{"formula": "clean C(100)-(2×1) surface of diamond, with symmetric dimers, after uptake of 15.8 O atoms/nm²", "case": "surface unit cell of 1.01 nm²", "xc": "r²SCAN+rVV10", "remark": "a rebuilt layer, which a real surface needn't reach; from a provisional projection; r2SCAN+rVV10's magnetism here may be an artefact", "⟨ICOHP⟩ of O–C bonds, added O bound to 1 C [eV]": -22.97, "average covalent bond order ICOBI between O and C for newly added O bonded to 1 C": 1.96}